Simulation summary

C_O near the a-HfO₂/a-In₃GaZn₂O₈ interface, 0.5 Å from interface 1 on the amorphous In₃GaZn₂O₈ side / TASK (remark: one site in one model; a metastable level in HSE06; the glass itself may hold the carrier; the same calculation in HSE06 missed its lab check) / Fermi level above the amorphous In₃GaZn₂O₈ VBM at which charge states -1 and -2 have equal formation energy 2.06 eV
an O vacancy with added S near the interface of amorphous Al2O3 on amorphous In3GaZn2O8, 0.4 Å into the amorphous Al2O3 from interface 1 / r2SCAN meta-GGA (remark: one site in one model; one charge is only metastable; the passivant doesn't stay bonded at the defect; its depth differs with its charge; the same calculation in HSE06 missed its lab check) / Fermi level above the amorphous In₃GaZn₂O₈ VBM at which charge states +4 and +3 have equal formation energy 1.47 eV